| Formula | Symmetry | Theory | Magnetization M [μB per atom] |
|---|---|---|---|
| C4H24Cl2N8NiO8Se4 | P-1, #2 | revPBE0 | 0.04 |